Interstitial H in BiCd2AlO6 (space group P21/c) was studied in a hydrogen-like model (on r2SCAN+rVV10's band mass) (remark: a hydrogen-like estimate), where its interstitial H donor level below the CBM (HSE06) equals 0.01 eV and its deepest defect transition level measured from the nearer of the VBM and CBM (HSE06) equals 0.01 eV.